* wurtzite aluminum nitride, beryllium-titanium pair (Be_{Al}–Ti_{Al}), charge -1, spin 1/2, about Cs symmetry, nucleus: Al with 4 N at 1.88 to 1.90 Å, 2.94 Å from the atom with the most spin, mean of 2 alike: hybrid DFT (HSE06) (remark: the isotropic part lacks core polarization) isotropic component of the aluminum-27 hyperfine interaction 13.9 MHz, b(²⁷Al) = (A∥ − A_iso)/2 0.61 MHz